{"formula": "H₂Mg₃O₉V₂", "sg": "No. 164", "xc": "r²SCAN+U", "net magnetic moment [μB/atom]": 0.00}
{"formula": "ZrRhBi", "sg": "F-43m", "xc": "r2SCAN", "volume [Å³/atom]": 21.9}
{"formula": "HfMo₃Si₁₂Ti₂", "sg": "No. 21", "xc": "r2SCAN", "bulk modulus [GPa]": 181}
{"formula": "Al₂As₄SnZn", "sg": "No. 31", "xc": "r2SCAN", "volume [Å³/atom]": 24.0}
{"formula": "cubic scandium nitride", "case": "temperature: 300, bands: hse06, carriers: holes, doping: 19", "xc": "AMSET without the carriers' screening of phonons (r²SCAN's bands fitted to HSE06's, with spin-orbit coupling)", "Seebeck coefficient with 10¹⁹ holes per cm³ at 300 K by AMSET [μV/K]": 230, "peak power factor with holes at 300 K by AMSET [μW/(cm K²)]": 20.7, "peak power factor with holes at 300 K by AMSET along the best axis [μW/(cm K²)]": 20.7, "ratio of the best axis's peak power factor with holes at 300 K by AMSET to the worst axis's at that doping": 1.0, "peak figure of merit with holes at 300 K for an assumed lattice": 0.56}
{"formula": "BaI₁₂Rb₁₂Sn₅", "sg": "No. 156", "xc": "r2SCAN", "volume [Å³/atom]": 47.1}
{"formula": "cubic boron arsenide", "sg": "No. 216", "case": "wavelength: 266, thickness: 1000, diameter: 30, bias: 2, gap: HSE06, bands: semilocal", "xc": "HSE06, with r²SCAN's spin-orbit correction", "calculated band gap in the photodiode [eV]": 1.75}
{"formula": "Mo₃V₄", "sg": "No. 148", "xc": "r2SCAN", "net magnetic moment [μB/atom]": 0.00}
{"formula": "yttrium oxysulphide (Y₂O₂S)", "sg": "No. 71", "xc": "r2SCAN", "volume [Å³/atom]": 19.4}
{"formula": "BeGa2O4", "sg": "Pnma", "xc": "Boltzmann equation in the hybrid HSE06", "share of the lattice thermal conductivity that is tunnelling between modes at 300 K by the Boltzmann equation in HSE06 [%]": 5.00, "ratio of the best direction's lattice thermal conductivity to the worst's at 300 K by the Boltzmann equation in HSE06": 1.98, "lattice thermal conductivity in HSE06 at 300 K in the worst direction [W/(m K)]": 6.80, "mean width of the phonons, as a share of their frequency, at 300 K by the Boltzmann equation in HSE06 [%]": 1.60, "mean lattice thermal conductivity at 300 K by the Boltzmann equation in HSE06 [W/(m K)]": 10.22}
{"formula": "C₃Nb₂Zr(202̄1)", "sg": "No. 194", "xc": "r2SCAN", "surface energy [J/m2]": 2.32}
{"formula": "BeCl2", "sg": "Pa-3", "xc": "PBE0, of the electrons alone, at long wavelengths", "refractive index": 1.563, "birefringence": 0.000, "measured": "BeCl2 (phase not stated): refractive index 1.719 (293 K)"}
{"formula": "CuVO2", "sg": "R-3m", "case": "temperature: 300, mass of: Cu, mass: 197.0", "xc": "Boltzmann equation in PET-OMat, on a structure that the potential relaxed and DFT didn't, with Cu's mass set to 197", "share of the lattice thermal conductivity that is tunnelling between modes at 300 K by the Boltzmann equation in a learned potential, with one element's mass changed [%]": 0.92, "share of the heat-carrying phonons' scattering that is by four-phonon collisions at 300 K by the Boltzmann equation in a learned potential, with one element's mass changed [%]": 17.3, "free path beyond which half of the heat is carried at 300 K by the Boltzmann equation in a learned potential, with one element's mass changed [nm]": 26.5, "lattice thermal conductivity along a at 300 K by the Boltzmann equation in a learned potential, with one element's mass changed [W/(m K)]": 14.73, "lattice thermal conductivity along b at 300 K by the Boltzmann equation in a learned potential, with one element's mass changed [W/(m K)]": 14.73, "lattice thermal conductivity along c at 300 K by the Boltzmann equation in a learned potential, with one element's mass changed [W/(m K)]": 20.42}
{"formula": "Ca6La6ScGa6Al6Hf6SbO48", "sg": "P1", "xc": "HSE06, with a core hole and no reference", "mean O 1s binding energy with a core hole in HSE06 [eV]": 528.10}
{"formula": "Bi₃Na", "sg": "No. 123", "xc": "r²SCAN, for the best-conducting or the mean polarisation", "energy of the lowest plasmon for the best-conducting or the mean polarisation [eV]": 4.87}
{"formula": "GeIrV", "sg": "No. 216", "xc": "HSE06", "net magnetic moment [μB/atom]": 0.00}
{"formula": "barium perrhenate (BaRe₂O₈)", "sg": "No. 147", "xc": "r2SCAN", "volume [Å³/atom]": 20.3}
{"formula": "Cu₃Ge₂LiO₆", "sg": "No. 167", "xc": "r2SCAN", "bulk modulus [GPa]": 152}
{"formula": "B₄CTi₃", "sg": "No. 194", "case": "spin-orbit: if heavy", "xc": "phonons alone in r²SCAN, at 300 K", "phonon-limited resistivity at 300 K [μΩ cm]": 8.10, "mean free path of electrons at 300 K in r2SCAN, with any correction for spin-orbit coupling [nm]": 32.8}
{"formula": "BaBi₇O₂₁Rb₆(101̄1)", "sg": "No. 148", "xc": "r2SCAN", "surface energy [J/m2]": 0.70}
{"formula": "In₄STe₂", "sg": "No. 166", "xc": "r²SCAN+rVV10", "shear modulus [GPa]": 17, "Young's modulus [GPa]": 44}
{"formula": "CaNiO₂", "sg": "No. 166", "xc": "r²SCAN+U", "shear modulus [GPa]": 88, "Young's modulus [GPa]": 223}
{"formula": "TiNb2C3", "sg": "P-3m1", "xc": "linear response in r²SCAN", "electron-phonon coupling λ": 0.73}
{"formula": "RaTaO3", "sg": "Pm-3m", "xc": "r²SCAN, for the best-conducting or the mean polarisation", "energy of the lowest plasmon for the best-conducting or the mean polarisation [eV]": 2.21}
{"formula": "Au₄HfSc", "sg": "No. 123", "case": "gap: HSE06, wavelength: 273, period: 110, width: 33, height: 165", "xc": "r²SCAN, with independent particles", "film's refractive index n at 273 nm": 2.74, "film's extinction coefficient k at 273 nm": 2.13}
{"formula": "ScZr2B2N2", "sg": "R-3m", "case": "spin-orbit: if heavy", "xc": "r2SCAN", "resistivity at 300 K of a square wire 8 nm wide in r2SCAN, with any correction for spin-orbit coupling [μΩ cm]": 27.2}
{"formula": "CdI₆Zn₂", "sg": "No. 7", "case": "temperature: 300", "xc": "Boltzmann equation in r²SCAN+rVV10", "mean width of the phonons, as a share of their frequency, in r2SCAN with dispersion forces at 300 K [%]": 8.7}
{"formula": "AsCoO₄Tl", "sg": "No. 4", "case": "temperature: 300", "xc": "r²SCAN+U", "share of the heat-carrying phonons' scattering that is by four-phonon collisions at 300 K by the Boltzmann equation in r2SCAN+U [%]": 26.5, "free path beyond which half of the heat is carried at 300 K by the Boltzmann equation in r2SCAN+U [nm]": 6.7}
{"formula": "CoFe₃S₄", "sg": "No. 121", "xc": "r2SCAN", "net magnetic moment [μB/atom]": 0.12}
{"formula": "Pt₆Sc₂Zn₁₁", "sg": "No. 166", "xc": "r2SCAN", "net magnetic moment [μB/atom]": 0.00}
{"formula": "hcp Au", "sg": "P63/mmc", "xc": "PBEsol, harmonic", "lowest optical phonon at Γ (negative if imaginary) by PBEsol [cm⁻¹]": 39, "highest phonon at Γ without the LO shift by PBEsol [cm⁻¹]": 145, "lowest phonon among the waves that double the cell (negative if imaginary) by PBEsol [cm⁻¹]": 29, "most imaginary phonon (negative, or 0 if there is none) by PBEsol [cm⁻¹]": 0, "top of the phonon spectrum by PBEsol [cm⁻¹]": 152, "mean phonon frequency by PBEsol [cm⁻¹]": 89}
{"formula": "BaLaO₆TaV", "sg": "No. 7", "xc": "r²SCAN+U", "calculated band gap [eV]": 1.71}